First-principles data

| compound | space group | case | method | remark | result |
|---|---|---|---|---|---|
| Ga2Al6N6AsP | Cm | - | r2SCAN | - | theoretical band gap 0.00 eV |
| BaPt3 | R-3m | - | PET-OMat-S (machine-learned potential) | - | V/N 25.3 Å³ per atom |
| GeS2 | P42/nmc | Sc substituting for Ge, 1 in 8 | rVV10 | - | length of lattice vector a 3.510 angstrom; lattice constant c 11.24 angstrom; mean dopant-site bond length (CN = 4) 2.519 angstrom; volumetric strain based on volume per atom 1.397 % |
| KVCl6 | F-43m | - | PBEsol | - | Hill-averaged shear modulus G_H 2.89 GPa; Hill-averaged Young's modulus 7.84 GPa; C11 11.21 GPa; C12 8.04 GPa; C44 4.31 GPa |
| Nb5Pt4Cu | P4/mmm | neutral Nb vacancy (site 3 of 3), 40-atom cell | r2SCAN+SOC | doubtful | density of electronic states g(E) within roughly 0.4 eV on either side of the Fermi level 0.708 states/eV per atom |
| BaSrTl2I6 | R3 | neutral Sr-on-Tl antisite (site 2 of 2), 30-atom cell, from the pure elements | PET-OMat-S (machine-learned potential) | - | defect formation enthalpy ΔH_f -1.71 eV |
| Sr2MgS2I2 | I4/mmm | - | N12 | - | C33 47.59 GPa; C44 14.24 GPa; frequency of the highest optical mode at Γ in the computed cell 384.2 cm-1; Poisson's ratio (Voigt–Reuss–Hill average) 0.266; longitudinal sound velocity v_l (polycrystalline) 3.802 km s⁻¹; shear sound speed (polycrystalline) 2.146 km s⁻¹ |
| Ru3PtGa4 | R-3m | - | PBEsol | - | lowest optical phonon frequency at Γ (imaginary shown as negative) 104.9 cm-1 |